DFT results

According to PBEsol, CGa₂NY₆ (P4/mmm) has an energy of formation of -0.82 eV/atom.
At the N12 level, MnCo4Pt (P2/m) (remark: doubtful: it includes the strain energy of another functional's geometry) shows an energy of formation of 0.03 eV/atom.